Calculated properties

Compound  Symmetry  Theory  Result
SrSn(IO₃)₆  R3̄  DFT-r2SCAN  avg. Bader vol. (Sr) 16.8 Å^3; avg. Bader vol. (Sn) 10.1 Å^3; avg. Bader vol. (I) 16.0 Å^3; avg. Bader vol. (O) 14.2 Å^3
CdMoF₆  R3̄  r2SCAN+U  avg. Bader vol. (Cd) 14.3 Å^3; avg. Bader vol. (Mo) 10.5 Å^3; avg. Bader vol. (F) 15.5 Å^3
La₂MgSb₄  P4̄m2  r2SCAN+rVV10  avg. Bader vol. (La) 23.9 Å^3; avg. Bader vol. (Mg) 8.1 Å^3; avg. Bader vol. (Sb) 39.5 Å^3
Sr2AuZn7  P-4m2  DFT-r2SCAN  avg. Bader vol. (Sr) 19.3 Å^3; avg. Bader vol. (Au) 26.7 Å^3; avg. Bader vol. (Zn) 19.7 Å^3
PbAlCl₅  C2/c  r2SCAN+rVV10  avg. Bader vol. (Pb) 24.8 Å^3; avg. Bader vol. (Al) 4.6 Å^3; avg. Bader vol. (Cl) 35.8 Å^3
YZr₂Al₂  P4/mbm  DFT-r2SCAN  avg. Bader vol. (Y) 18.5 Å^3; avg. Bader vol. (Zr) 20.9 Å^3; avg. Bader vol. (Al) 24.8 Å^3
Ca₂CrRhO₆  P2₁/c  r2SCAN+U  avg. Bader vol. (Ca) 10.9 Å^3; avg. Bader vol. (Cr) 7.0 Å^3; avg. Bader vol. (Rh) 10.4 Å^3; avg. Bader vol. (O) 11.6 Å^3
WMoSeS₃  P6̄m2  r2SCAN+rVV10  avg. Bader vol. (W) 12.8 Å^3; avg. Bader vol. (Mo) 12.9 Å^3; avg. Bader vol. (Se) 22.9 Å^3; avg. Bader vol. (S) 21.2 Å^3
Ni₄GaGe  Pmc2₁  DFT-r2SCAN  avg. Bader vol. (Ni) 11.2 Å^3; avg. Bader vol. (Ga) 11.3 Å^3; avg. Bader vol. (Ge) 12.6 Å^3
NaGaPo₂  I4/mcm  r2SCAN+rVV10  avg. Bader vol. (Na) 11.0 Å^3; avg. Bader vol. (Ga) 18.8 Å^3; avg. Bader vol. (Po) 46.0 Å^3
Pd₃Pt₂Cu₆  R3̄m  DFT-r2SCAN  avg. Bader vol. (Pd) 15.1 Å^3; avg. Bader vol. (Pt) 16.2 Å^3; avg. Bader vol. (Cu) 11.4 Å^3
SrIrTeO₆  P3̄1c  DFT-r2SCAN  avg. Bader vol. (Sr) 17.8 Å^3; avg. Bader vol. (Ir) 12.6 Å^3; avg. Bader vol. (Te) 9.1 Å^3; avg. Bader vol. (O) 14.8 Å^3